Simulation summary

Calculations on the vapor-phase conversion of Ir(CH$_{2}$CHCH$_{2}$)(CO)$_{3}$ and Zn(C$_{2}$H$_{5}$)$_{2}$ into Ir(C$_{2}$H$_{5}$)(CO)$_{3}$ and Zn(CH$_{2}$CHCH$_{2}$)(C$_{2}$H$_{5}$) by exchange of ligands with ωB97X-D3(BJ) yield a Ir-C distance (reacting bond in the first reactant) of 2.13 Å, a Ir-C Mayer bond order (reacting bond in the first reactant) of 1.79, a Hirshfeld charge on the Ir in the first reactant of 0.07 e, a Zn-C distance (reacting bond in the second reactant) of 1.96 Å, a Zn-C Mayer bond order (reacting bond in the second reactant) of 0.97 and a Hirshfeld charge on the Zn in the second reactant of 0.48 e.
With ωB97X-D3(BJ), we obtain for the vapor-phase conversion of Ir(CH$_{3}$)$_{3}$F$_{3}$ and Al(CH$_{3}$)$_{3}$ into Ir(CH$_{3}$)$_{4}$F$_{2}$ and Al(CH$_{3}$)$_{2}$F by exchange of ligands a Ir-C distance (new bond in the first product) of 2.14 Å, a Ir-C Mayer bond order (new bond in the first product) of 0.86, a Hirshfeld charge on the Ir in the first product of 0.49 e, a Al-F distance (new bond in the second product) of 1.67 Å, a Al-F Mayer bond order (new bond in the second product) of 1.06 and a Hirshfeld charge on the Al in the second product of 0.65 e.